Computed values

Formula	Symmetry	System	Method	Remark	Result
amorphous In-Ga-Zn-O (In:Ga:Zn = 3:1:2)	-	O atom (neighbours Ga at 1.90 Å (which has 4 O), Zn at 1.96 Å (3 O), Zn at 2.08 Å (4 O), In at 2.26 Å (5 O); 2.98 Å from the defect) at an O vacancy (charge +2; the missing O was bonded to 1 In and 2 Zn; nearest metals Zn at 2.2 Å, In at 2.6 Å, Zn at 2.9 Å, Zn at 3.2 Å and In at 3.2 Å), 1 eV broadening applied, energy calibrant: measured ZnO peak	LAK with a full core hole on r2SCAN geometries	such values missed their lab check; a learned potential made the glass	leading-edge position of the O K-edge XAS at σ$_{abs}$ = 0.25 Mb 532.43 eV; O K-edge XAS intensity-weighted average energy (IWAE, 528–548 eV) 538.20 eV; O K-edge NEXAFS peak position (1st of 2) 533.8 eV; O K-edge photoabsorption peak location (no. 2 of 2) 536.9 eV
adsorbed CHCHCHC on Si-terminated NbSi$_2$(10$\bar{1}$2)	-	-	RPBE//rev-vdW-DF2	the same calculation in rev-vdW-DF2 missed its lab check	formation energy w.r.t. CH$_4$(g) + H$_2$(g) 5.13 eV
bare (111)-oriented iridium surface	-	S atom (in F3S; bonded to 3 F, and to Ir of the surface) of reacted SF6 (split into F3S (on Ir) and 3 × F (on Ir)), coverage 0.98 × 10¹⁴ cm⁻²	PBEsol ΔSCF on r2SCAN+rVV10 geometries	its lab check passed, but had no case like this; other products may be lower	Fermi-referenced S 2p3/2 XPS binding energy calibrated to a single measured peak 167.83 eV
bare (100)-oriented copper surface	-	ordered monolayer of the phosphonic acid C12H27O3P (R-PO(OH)2 → RPO3H* + ½ H2, R = dodecyl), coverage 4.51 molecules nm⁻², 2 per surface cell	rev-vdW-DF2	this kind of calculation missed its lab check; such changes were mostly too negative	work function shift relative to the uncoated surface -0.84 eV
α-cristobalite SiO$_2$(101) terminated by 4.9 non-geminal single silanol groups per nm²	-	reaction O-SiMe3* + MoO2Cl2 → O-MoO2Cl* + SiMe3Cl (inhibitor's displacement; following O-H* + SiMe3(NMe2) → O-SiMe3* + HNMe2; the grafted Si is bonded to one O of the surface), 1.63 nm² slab cell	transition-state theory on HSE06-D3(BJ)//r2SCAN+rVV10	not checked against measurements	log10 of the number of barrier crossings per second per free site from the gas at 1 Torr, 100 °C -20.8; log10 of the number of barrier crossings per second per free site from the gas at 1 Torr, 200 °C -16.7; log10 of the number of barrier crossings per second per free site from the gas at 1 Torr, 300 °C -14.0; log10 of the number of barrier crossings per second per free site from the gas at 1 Torr, 400 °C -12.0; log10 k (s⁻¹) for barrier crossing from the adsorbed state, 100 °C -18.0; log10 k (s⁻¹) for barrier crossing from the adsorbed state, 200 °C -11.9
the reaction AlF3* → AlF2* + F* on W(110)	-	-	harmonic transition-state theory on optB88-vdW//rev-vdW-DF2	the same calculation in rev-vdW-DF2 missed its lab check on barriers	log10 of the forward rate constant in s⁻¹ at 200 °C 6.2; log10 of the forward rate constant in s⁻¹ at 300 °C 7.3; log10 of the forward rate constant in s⁻¹ at 400 °C 8.1; 300 °C reverse rate constant per site at unit coverages, log10(k/s⁻¹) 11.2; reactive sticking coefficient at 300 °C (log10) 0.0
amorphous HfO2	-	reaction Hf-O + H2O → Hf-OH + H-O of one molecule with one Hf-O bond, at one 2.2 Å bond picked as typical, with the attacked Hf bonded to 6 O, and the leaving O to 4 Hf at angles of 99°, 102° and 105° to the bond	r2SCAN on r2SCAN+rVV10 geometries	not checked against measurements; a learned potential made the glass; other bonds change too; the search is unsure in glasses with a metal	energy of the molecular precursor state relative to the gas-phase molecule plus the empty glass -1.03 eV
surface reaction Ti(NH)Br$_2$_ads → Ti(NH)Br_ads + Br_ads on TiN(100), N/Ti termination	-	-	rev-vdW-DF2	-	length of the breaking Ti-Br bond in the transition state 3.71 angstrom; magnitude of the imaginary frequency at the transition state in the rigid-slab approximation 33 cm-1; total net Bader charge of the adsorbed species in the TS geometry -0.79 e; zero-point energy correction to the forward activation energy -0.01 eV
single Pt adatom on the Ru(0001) surface	-	-	r2SCAN+rVV10	this method missed its lab check on metal adatoms	atomic adsorption energy with respect to the isolated atom (negative means binding) -5.581 eV
gas-phase dissociative electron attachment e⁻ + MgH(OiPr) → Mg(OiPr) + H⁻	-	-	B2GP-PLYP-D3(BJ)//ωB97X-D3(BJ)	not checked against measurements	thermodynamic threshold (T = 0 K) 2.33 eV
β-Si3N4(0001) with 6.0 NH2 and 6.0 NH per nm²	-	reaction N-H* + N-SiH2(NHtBu)* → (N)2SiH2* + tBuNH2 (later ligand exchange; following N-H* + SiH2(NHtBu)2 → N-SiH2(NHtBu)* + tBuNH2; the grafted Si is bonded to one NH of the surface), 1.50 nm² cell	rev-vdW-DF2//r2SCAN+rVV10	not checked against measurements	energy change of reaction, final state = separated products 0.62 eV; ΔE$_{rxn}$ (adsorbed products, before desorption) 0.36 eV; energy required to desorb the gaseous product 0.26 eV
surface-bound CH$_3$CHCH$_2$ on silicon-terminated tetragonal MoSi$_2$(112)	-	-	optB88-vdW//rev-vdW-DF2	the same calculation in rev-vdW-DF2 missed its lab check on binding energies	harmonic-oscillator adsorption free energy at 10 Pa, 200 °C 0.10 eV; harmonic-oscillator adsorption free energy at 10 Pa, 300 °C 0.38 eV; harmonic-oscillator adsorption free energy at 10 Pa, 400 °C 0.65 eV
CsCl-type RuSi(110) slab with one Ti-for-Ru substitution 4.2 Å below its Ru/Si-terminated surface	-	-	RPBE on rescaled rev-vdW-DF2 geometries	the same calculation in rev-vdW-DF2 missed its lab check on pure metals	substitutional energy of Ti at the Ru site (μ_Ti and μ_Ru from the pure solids) 1.00 eV
amorphous In-Ga-Zn-O (In:Ga:Zn = 1:1:2)	-	O atom (bonded to 1 In, 1 Ga and 2 Zn; to 1 Ga and 3 Zn without the defect; 3.07 Å from the defect) at an O vacancy holding two H (charge 0; as two H on metals; the missing O was bonded to 2 In and 2 Zn; nearest metals Zn at 2.1 Å, Zn at 2.2 Å, In at 2.2 Å, In at 2.5 Å and Zn at 3.5 Å)	LAK on r2SCAN geometries	such values missed their lab check; a learned potential made the glass	¹⁷O NMR quadrupolar coupling parameter C_Q -2.46 MHz
stepped (0001) surface of 4H-SiC (bilayer step height), all other surface sites capped by H	-	reaction Si2H6(g) → SiH3* + SiH3* (dissociative adsorption; SiH3 goes to the C atom and SiH3 to the Si atom) at an atom of a step's edge and a top atom bonded to it (bare C and bare Si), 2.62 nm² slab cell	r2SCAN+rVV10	-	bond distance of the new Si-C bond in the product state 1.91 angstrom; product-state bond length of the newly formed Si–Si bond 2.39 angstrom
wurtzite gallium nitride	P6$_3$mc	Co$_{i}$ center, charge +2, spin 3/2, about C3v symmetry, nucleus: Ga with 4 N at 1.93 to 2.00 Å, 4.04 Å from the atom with the most spin, mean of 3 alike	r2SCAN on HSE06 geometries	-	e²qQ/h for ⁶⁹Ga 15.4 MHz; Voronoi spin population of the atom 0.006 electrons
formation of NiCl and HCl from NiCl$_2$ and a free H atom via gas-phase abstraction	-	-	ωB97M-V//ωB97X-D3(BJ)	this method missed its lab check on transition metals' reaction enthalpies	ΔH$_{rxn}$ at 298 K -84.3 kJ mol⁻¹; reaction Gibbs free energy (T = 100 °C, p = 1 bar) -96.0 kJ mol⁻¹; reaction Gibbs free energy (T = 200 °C, p = 1 bar) -99.4 kJ mol⁻¹; reaction Gibbs free energy (T = 300 °C, p = 1 bar) -102.5 kJ mol⁻¹; reaction Gibbs free energy (T = 400 °C, p = 1 bar) -105.5 kJ mol⁻¹
α-Al2O3	R-3c	interstitial N, in its lowest form at each charge	DD-r2SCAN	the supercell may bias an open shell's anisotropy; not checked against measurements	dE_f/dε for biaxial strain in the (001) plane, tension positive, q = 0 -301 meV/%; strain derivative of the defect formation energy for uniaxial stress along [100] (tensile strain positive), charge state 0, minimum over defect orientations -148 meV/%; dE_f/dε for uniaxial stress ∥ [100] (ε > 0 in tension, q = 0, max. over orientations) -40 meV/%
nitrogen incorporated in place of oxygen in an amorphous oxide of In, Ga and Zn in the atomic ratio 5:1:3	-	where the host O had one 2.10 Å bond to Zn and three bonds to In of 2.10, 2.12 and 2.33 Å	DD-PBE0	a learned potential made the glass; not checked against measurements, and a related check on crystals missed; a single hole may be bound too weakly; one site in one model	donor level (+1/0) below E$_c$ 1.27 eV; acceptor level (0/−1) below E$_c$ 1.30 eV; donor level (+1/0) above E$_v$ 1.73 eV; acceptor level (0/−1) above E$_v$ 1.70 eV
clean Si(111)-2×2 with adatoms	-	band of the Si-Si stretch of SiH3 bonded to Si (mixed with the motion of the slab's own bonds; one mode per cell) at the reacting site after the step SiH4(g) → SiH3* + H* (at an adatom and the nearest rest atom (bare Si and bare Si)), lateral cell size 1.5 nm²	DFT (PBEsol)	the product may have lower forms	harmonic vibrational frequency 447 cm-1
Al$_2$Ca	Fd$\bar{3}$m	Ca$_{Al}$ center	r2SCAN + defect scattering theory	not checked against measurements	residual resistivity per atomic percent in the dilute limit 17.4 μΩ cm per at.%
N_O substitutional defect in the TiN(001)/m-ZrO$_2$(010)/TiN(001) heterostructure	-	in m-ZrO$_2$, 9.8 Å from the outermost atomic plane of the electrode at interface 1, coordinated by 3 Zr, 9.2×10¹³ cm⁻²	r2SCAN meta-GGA	one site in one model; not checked against measurements	E^f at E$_F$ of the metal electrode, vs. N$_2$ and O$_2$ molecules 3.04 eV
isolated Ir atom on substrate-free 1H-WS$_2$ single layer with a same-side S vacancy pair on nearest-neighbour sites of the upper face	-	as-landed position, atom supplied from below	r2SCAN+rVV10	this method missed its lab check	height above the mid-plane of the sheet -2.66 angstrom
gaseous CoOBr	-	name: bromooxocobalt	B2GP-PLYP-D3(BJ)//ωB97X-D3(BJ)	not checked against measurements; the double hybrid and the other functionals disagree	vertical IP 11.33 eV
layer of Br adatoms on the N-terminated ε-TaN(10$\bar{1}$1) surface	-	simulation cell of 1.12 nm² in the surface plane	RPBE//rev-vdW-DF2	not checked against measurements; the surface itself rearranges	mean reaction energy per adsorbate for forming the adlayer from Br$_2$(g), at 8.9 nm⁻² -1.32 eV; mean reaction energy per adsorbate for forming the adlayer from Br$_2$(g), at 10.7 nm⁻² -0.93 eV
germanium (100) surface, initially bare with p(2×2) buckled dimers, with 18.8 × 10¹⁴ O atoms/cm² adsorbed	-	lateral cell area of 1.28 nm²	rev-vdW-DF2//r2SCAN+rVV10	a rebuilt layer, which a real surface needn't reach; r2SCAN+rVV10 missed its lab check on level shifts	modification-induced vacuum level shift, measured against the potential deep inside the slab 1.07 eV
amorphous InGaZnO4 (cooled at 270 K/ps)	-	In atom (bonded to 5 O; 3.74 Å from the defect) at interstitial H (charge -1; as a hydroxyl; nearest metals Ga at 2.5 Å, In at 2.7 Å, Zn at 3.0 Å, In at 3.4 Å and In at 3.5 Å)	r2SCAN meta-GGA	such values missed their lab check, which had only other elements; a learned potential made the glass; it may ionize in a larger cell; metals trap two of the electrons, and in HSE06 such forms are almost never as stable as charge +1	C_Q(¹¹⁵In) -233 MHz; quadrupolar asymmetry 0.74
amorphous indium-zinc oxide (1:1 In:Zn)	-	O atom (bonded to 3 In and 1 Zn; 2.82 Å from the defect) at an O vacancy holding one H (charge +1; as H on metal; the missing O was bonded to 1 In and 3 Zn; nearest metals Zn at 1.7 Å, In at 2.2 Å, Zn at 2.4 Å, Zn at 2.5 Å and In at 3.3 Å)	r2SCAN meta-GGA	such values missed their lab check; a learned potential made the glass	¹⁷O NMR quadrupolar coupling parameter C_Q 2.42 MHz; quadrupolar asymmetry 0.52
F⁻ formation from gaseous SOF$_3$ by electron-induced ion-pair dissociation, leaving SOF$_2$⁺	-	-	ωB97M-V//ωB97X-D3(BJ)	not checked against measurements	thermodynamic threshold (T = 0 K) 9.76 eV
Al/P co-substituted anatase TiO$_2$ with 1 Al and 1 P on the Ti sublattice per 8 f.u.	-	lowest-energy configuration found, zero stress, space group P1	r2SCAN+rVV10	not checked against measurements	smallest lattice constant 3.644 angstrom; intermediate lattice parameter 3.852 angstrom; longest lattice parameter 9.594 angstrom; V/Z 33.66 Å^3; maximum displacement from an ideal lattice site 0.61 angstrom
AuAl2	Fm-3m	Al on Au's site paired with one Au vacancy	DFT (PBEsol)	the same calculation in r2SCAN missed its lab check on diffusion in compounds	E$_f$,eff (300 °C, stoichiometric composition) 3.21 eV
GaN (wurtzite), B content 16.7% of cation sites	-	(0001) film, +3% biaxial strain, Ga$_{40}$B$_8$N$_{48}$ SQS cell, homogeneous polarization switching via the h-BN-like structure	r2SCAN+rVV10	not checked against measurements	ferroelectric switching barrier 364.8 meV per formula unit; end-point energy difference of the switching path (final minus initial) at fixed dopant arrangement 6.8 meV per formula unit